Formula, Symmetry, System, Theory, Remark, Formation energy from the elements [eV/atom]
InKSe2, "I-42d, no. 122", -, HSE06, -, -1.01
Mo4Ta3, "I4/mmm, no. 139", -, rSCAN, doubtful: it includes the strain energy of another functional's geometry, -0.20
Au7Ni2, "P-31m, no. 162", -, PBEsol, -, 0.08
PtCu, C2, -, SevenNet-0 (machine-learned potential), -, -0.15
Ag2BaSe2SnTe2, "Fmm2, no. 42", -, PET-OMAD-S (machine-learned potential), -, -0.57
CFN, "I4mm, no. 107", -, optB88-vdW, -, -0.10
AlBi2GaSn, "P4/nmm, no. 129", -, HSE06, doubtful: it includes the strain energy of another functional's geometry, 0.19
GePb3Se4, "C2/m, no. 12", -, LDA, doubtful: it includes the strain energy of another functional's geometry, -0.26
MnFe2Cd, P4/mmm, -, LDA, doubtful, 0.44
CoPt2Si4W2, "P3m1, no. 156", -, r2SCAN, -, 0.02
Ca2O4V, "I-42d, no. 122", FM state, PBEsol, -, -2.83
CaFeO6RaSr, "F-43m, no. 216", -, r2SCAN+rVV10, -, -2.40
LiAgPb2S3, Cm, -, rMS-RPBEl, doubtful: it includes the strain energy of another functional's geometry, -0.47
Co2Mn, "Fd-3m, no. 227", -, PBEsol, -, 0.13
La2NiO6V, "R-3, no. 148", -, r2SCAN, not the ground state, -2.98
AgSc2, "I4/mmm, no. 139", -, PET-OMat-S (machine-learned potential), -, -0.16